First-principles data

Compound	Space group	Case	Theory	Remark	ΔH_f [eV per atom]
rhombohedral ordered AuAl0.5Ga0.5O2	No. 166	-	r²SCAN+D3(BJ)-ATM	-	-1.72
monoclinic In2Ca3Ge4	No. 12	-	r2SCAN	-	-0.50
trigonal HfWS2Se2	No. 156	-	r²SCAN+rVV10	-	-1.07
tetragonal TaZr4Ge3	No. 140	-	PET-OMat-S (machine-learned potential)	-	-0.72
O1-nickel dioxide	No. 164	-	MS0	doubtful: it includes the strain energy of another functional's geometry	-1.00
trigonal PtWS3Se	No. 156	-	HSE06	doubtful: it includes the strain energy of another functional's geometry	-0.38
tetragonal AlCu4Y5	No. 123	-	PBEsol	-	-0.26
Ba3Hf2O7	I4/mmm	-	r2SCAN	-	-3.61
trigonal NiCoRu	No. 156	-	r2SCAN	-	0.12
LiMnI4	P2/m	-	LDA	doubtful: it includes the strain energy of another functional's geometry	-0.87
tetragonal Pd5YCdAsP	No. 99	-	PBEsol	-	-0.73
LaV2	P6/mmm	-	MS-PBEl	not the ground state; doubtful	0.80
cubic GaRh3	No. 225	-	OFR2	-	-0.13
orthorhombic Pb3Mg2S3Se2	No. 44	-	MACE-MPA-0 (machine-learned potential)	-	-0.79
orthorhombic V2HfN2	No. 71	-	r²SCAN+SOC	-	-1.30
tetragonal MnRb3Cl5	No. 140	-	PBEsol	-	-1.71
trigonal Sn3Au3AgIn2	No. 156	-	r²SCAN+rVV10	-	-0.16
tetragonal Na5HCl4	No. 139	-	PBEsol	-	-1.49
trigonal ZrWS2Se2	No. 156	-	SCAN	doubtful: it includes the strain energy of another functional's geometry	-0.95
Fe3SiTe2	P63/mmc	-	LDA	doubtful: it includes the strain energy of another functional's geometry	-0.17
monoclinic InCdAgSe3	No. 8	ordered Cm structure with 57% unlike-atom pairs	HSE06	-	-0.60
Mn2Hg5Ga	Pbam	-	HSE06	not the ground state	0.04
orthorhombic AlZn2CuTe4	No. 40	-	r2SCAN	-	-0.48
tetragonal InPd4Mn3	No. 139	-	PBEsol	not the ground state	-0.22
monoclinic Fe2RhRuP4	No. 6	-	TM	doubtful: it includes the strain energy of another functional's geometry	-0.64
triclinic C26H8Br2F14N2O4	No. 2	-	LDA	-	-0.77
rhombohedral BiSrSbB2O7	No. 146	-	MACE-MPA-0 (machine-learned potential)	-	-2.20
tetragonal MgBa4O5	No. 87	-	MACE-MPA-0 (machine-learned potential)	-	-2.47
orthorhombic NiRuMoW	No. 25	-	rSCAN	doubtful: it includes the strain energy of another functional's geometry	0.08
tetragonal Mn4HfSc5	No. 123	-	AM05	doubtful: it includes the strain energy of another functional's geometry	0.25
PbPd6Bi	Cmmm	Cmmm order	vdW-DF2	doubtful: it includes the strain energy of another functional's geometry	-0.05
rhombohedral GaAg2CuLa4	No. 166	-	PBEsol	-	-0.27